Calculated properties

gaseous Rh(CNMe)⁻ (anion of: (methyl isocyanide)rhodium) was studied in ωB97M-V//ωB97X-D3(BJ), where its lowest-energy spin multiplicity equals 1.